Calculated properties

Formula & Space group & Case & Method & Result \\
\hline
orthorhombic V2TiMoS8 & Pmm2, #25 & point defect Mo_V⁰ (site 1 of 2), 24-atom cell & SCAN+rVV10 & D(E) averaged from about 0.4 eV below to about 0.4 eV above EF 0.330 states/eV per atom; spin polarisation near the Fermi level -4.07 %; total spin moment ms of the cell 4.247 Bohr magnetons; maximum local spin moment 1.030 Bohr magnetons \\
ZrTi3N4 & I4/mmm & - & LDA & D(E) averaged from about 0.4 eV below to about 0.4 eV above EF 0.439 states/eV per atom \\
monoclinic CaSc2Zn9 & C2/m, #12 & - & mBEEF & D(E) averaged from about 0.4 eV below to about 0.4 eV above EF 0.538 states/eV per atom \\
monoclinic Zr15SnNb4C8N12 & Cm, #8 & - & PBEsol & D(E) averaged from about 0.4 eV below to about 0.4 eV above EF 0.280 states/eV per atom \\
Mg4YPt5 & P4/mmm & neutral Pt vacancy (site 1 of 3), 40-atom cell & PBEsol & D(E) averaged from about 0.4 eV below to about 0.4 eV above EF 0.327 states/eV per atom \\
Ti2AlN MAX phase & - & point defect Si_Al, 1 in 8 & HISS & D(E) averaged from about 0.4 eV below to about 0.4 eV above EF 0.324 states/eV per atom \\
Pd7Ag6 & R-3m & neutral Ag vacancy (8-fold site), 52-atom cell & r2SCAN+SOC & D(E) averaged from about 0.4 eV below to about 0.4 eV above EF 0.578 states/eV per atom \\
tetragonal AgCu2Al2 & P4/mbm, #127 & point defect Al_Ag⁰, 40-atom cell & rev-vdW-DF2 & D(E) averaged from about 0.4 eV below to about 0.4 eV above EF 0.294 states/eV per atom \\
monoclinic TaVMo8Si6 & C2, #5 & point defect Vac_Si⁰ (next to 8 Mo, 1 Ta and 1 V), 32-atom cell & HISS & D(E) averaged from about 0.4 eV below to about 0.4 eV above EF 0.449 states/eV per atom \\
L12 Ni3Fe & - & point defect Re_Fe, 1 in 8 & r2SCAN & D(E) averaged from about 0.4 eV below to about 0.4 eV above EF 0.675 states/eV per atom; spin polarisation near the Fermi level -45.35 %; total spin moment ms of the cell 38.89 Bohr magnetons; maximum local spin moment 3.283 Bohr magnetons \\
hexagonal IrGa2 & P-62m, #189 & point defect Sn_Ga (12-fold site), 1 in 18 & BEEF-vdW & D(E) averaged from about 0.4 eV below to about 0.4 eV above EF 0.312 states/eV per atom \\
T2-Ta5B2Si & I4/mcm & neutral B interstitial, 32-atom cell & PBEsol & D(E) averaged from about 0.4 eV below to about 0.4 eV above EF 0.309 states/eV per atom \\
tetragonal V4W5 & I4/mmm, #139 & point defect W_V⁰, 27-atom cell & vdW-DF2 & D(E) averaged from about 0.4 eV below to about 0.4 eV above EF 0.720 states/eV per atom \\
MgGa2 & Fd-3m & neutral Ga vacancy, 48-atom cell & r2SCAN & D(E) averaged from about 0.4 eV below to about 0.4 eV above EF 0.393 states/eV per atom \\
rhombohedral Y8C3NS4 & R-3m, #166 & point defect V_S⁰ (site 2 of 2), 32-atom cell & r2SCAN+SOC & D(E) averaged from about 0.4 eV below to about 0.4 eV above EF 0.213 states/eV per atom \\
orthorhombic In5Ga2Sb7 & F222, #22 & - & v2-sregTM & D(E) averaged from about 0.4 eV below to about 0.4 eV above EF 0.423 states/eV per atom \\
Zr4Co7Ge6 & Im-3m & Ga substituting for Co (6-fold site), 1 in 14 & r2SCAN & D(E) averaged from about 0.4 eV below to about 0.4 eV above EF 0.635 states/eV per atom \\
orthorhombic V5Cr & Cmmm, #65 & point defect Mn_V (site 2 of 3), 10% Mn & HSE06 & D(E) averaged from about 0.4 eV below to about 0.4 eV above EF 0.720 states/eV per atom \\
HfB2 & P-3m1 & Mg substituting for Hf, 1 in 18 & TM & D(E) averaged from about 0.4 eV below to about 0.4 eV above EF 0.076 states/eV per atom \\
tetragonal SrLaRh5As2 & P4/mmm, #123 & point defect Ce_La, 1 in 4 & PBEsol & D(E) averaged from about 0.4 eV below to about 0.4 eV above EF 0.498 states/eV per atom \\
Sr3Ca2Sb3 & P63/mcm & neutral Sb vacancy, 32-atom cell & PBEsol & D(E) averaged from about 0.4 eV below to about 0.4 eV above EF 0.455 states/eV per atom \\
monoclinic NiAg2Ir4 & Cm, #8 & - & r2SCAN & D(E) averaged from about 0.4 eV below to about 0.4 eV above EF 1.100 states/eV per atom \\
SrZn2Al6 & P4/mmm & neutral Sr vacancy, 36-atom cell & r2SCAN & D(E) averaged from about 0.4 eV below to about 0.4 eV above EF 0.393 states/eV per atom \\
Hf6VAs2 & P31m & Zr substituting for Hf (12-fold site), 1 in 18 & HSE06 & D(E) averaged from about 0.4 eV below to about 0.4 eV above EF 0.564 states/eV per atom \\
tetragonal Sc2TiZnN & P4/mmm, #123 & point defect V_N⁰, 30-atom cell & WC & D(E) averaged from about 0.4 eV below to about 0.4 eV above EF 0.701 states/eV per atom \\
Ba2Cu4Zn5 & C2/m & - & HSE06 & D(E) averaged from about 0.4 eV below to about 0.4 eV above EF 0.397 states/eV per atom \\
rhombohedral LaCuO3 & - & point defect Ge_Cu, 1 in 8 & PBEsol & D(E) averaged from about 0.4 eV below to about 0.4 eV above EF 0.279 states/eV per atom \\
orthorhombic TiCo2B4 & Immm, #71 & - & HSE06 & D(E) averaged from about 0.4 eV below to about 0.4 eV above EF 0.239 states/eV per atom \\
cubic CoNiCuSi & F-43m, #216 & point defect Au_Co, 1 in 8 & EV93 & D(E) averaged from about 0.4 eV below to about 0.4 eV above EF 0.582 states/eV per atom; spin polarisation near the Fermi level -6.45 %; maximum local spin moment 0.700 Bohr magnetons \\
rhombohedral PdTe (palladium monotelluride) & R3m, #160 & point defect V_Te⁰, 30-atom cell & r2SCAN & D(E) averaged from about 0.4 eV below to about 0.4 eV above EF 0.447 states/eV per atom \\
tetragonal TiTaV2Ge2 & P4mm, #99 & point defect Pb_Ta, 1 in 4 & r2SCAN & D(E) averaged from about 0.4 eV below to about 0.4 eV above EF 0.594 states/eV per atom \\
Ta2NbW3 & C2/m & - & r2SCAN & D(E) averaged from about 0.4 eV below to about 0.4 eV above EF 0.711 states/eV per atom \\